Within PBE, BNTa$_{3}$ (space group Pnma) is found to have an atomic volume of 12.7 Å³/atom.

Measurements on GeMn3 (D0_22, I4/mmm) find a saturation moment per atom of 0.23 μB (298 K, composition Mn3.4Ge). Within r2SCAN, GeMn$_{3}$ (space group Pm$\bar{3}$n) (remark: the magnetic order is undecided) is found to have a magnetization M of 0.00 μB/atom.

Within the RPA on formation and cohesion (on PBEsol's orbitals), TiAl3-type Ga$_{3}$Nb is found to have a RPA formation energy of -0.38 eV/atom.

Experiment gives Rh2MnPb (Fm-3m) a Curie temperature of 335 K (L2_1 Heusler). Within PBE linear response, Monte Carlo, Rh2MnPb (space group Fm-3m) (transition: Curie) is found to have a T$_{C}$ (linear response) of 410 K.

Gd$_{2}$Ir$_{5}$Si$_{2}$Sn (space group P4/mbm) was studied in r2SCAN, where its modulus of rigidity (G) equals 87 GPa and its Young's modulus E equals 227 GPa.

Within PBE, CrS$_{3}$ (space group Im$\bar{3}$) is found to have an atomic volume of 16.1 Å³/atom.

Within r2SCAN+U, CrF$_{6}$KPd (space group Cc) is found to have a maximum local moment m$_{max}$ of 2.33 μB, a spontaneous magnetization of 0.00 T and an energetic preference for ferromagnetism over the lowest-lying alternative ordering of -4.8 meV per magnetic atom.

NaPo$_{2}$Th (space group Fm$\bar{3}$m) was studied in r2SCAN+rVV10, where its atomic volume equals 30.7 Å³/atom.

Within r2SCAN+rVV10, BiILa$_{2}$Te (space group R3m) is found to have an E$_{f}$ of -1.51 eV/atom.

Mn8Co3Ni2Pd3 (space group Pm-3m) was studied in r2SCAN, where its magnetization M equals 2.33 μB/atom.

Within r2SCAN, HfMoSi (space group Pnma) is found to have a ρ of 10.18 g/cm³, a cohesion energy of 6.29 eV/atom and a density of states at the Fermi level of 0.38 per eV per atom.

Within r2SCAN, Fe$_{6}$NRh$_{2}$ (space group Cmmm) is found to have an energy relative to the most stable decomposition products of 118 meV atom⁻¹ and a density of states at the Fermi level of 0.52 per eV per atom.

Within r2SCAN, B$_{2}$Cu$_{2}$O$_{5}$ (space group P$\bar{1}$) is found to have an E$_{f}$ of -1.70 eV/atom.

Within optB86b-vdW, Br$_{2}$Cl$_{6}$I$_{3}$Sb (space group P$\bar{1}$) is found to have an atomic volume of 32.6 Å³/atom.

Within PBE, Co$_{2}$MnS$_{6}$ (space group Pnnm) is found to have a magnetization M of 0.11 μB/atom.

Ba$_{6}$Ga$_{5}$Si$_{2}$Zn$_{5}$ (space group P$\bar{6}$m2) was studied in r2SCAN, where its magnetization M equals 0.00 μB/atom.

Within r2SCAN+U, Mn4Fe6O13 (space group I-43m) is found to have an E$_{f}$ of -1.71 eV/atom.

AgB$_{2}$Li$_{2}$ (space group P$\bar{6}$m2) was studied in r2SCAN, where its ρ equals 4.02 g/cm³, its cohesion energy equals 3.78 eV/atom and its density of states at the Fermi level equals 0.23 per eV per atom.

Li2Cr2O7 (space group C2) was studied in r2SCAN+rVV10, where its atomic volume equals 12.1 Å³/atom.

Within r2SCAN, ScRuB2 (space group Pnma) is found to have a ρ of 6.22 g/cm³, a cohesion energy of 6.44 eV/atom and a density of states at the Fermi level of 0.499 per eV per atom.

Within r2SCAN, Co2Ni3Be (space group P4/mmm) is found to have an atomic volume of 10.0 Å³/atom.

Within HSE06+D3, BiKS$_{2}$ (space group I4$_{1}$/amd) is found to have an E$_{f}$ of -0.81 eV/atom.

Within HSE06, AgBi$_{2}$KO$_{4}$ (space group C2) is found to have a calculated band gap of 2.25 eV.

AlGaLa$_{2}$O$_{6}$ (space group R$\bar{3}$) was studied in HSE06, where its calculated E$_{g}$ (direct) equals 5.96 eV and its ρ equals 6.92 g/cm³.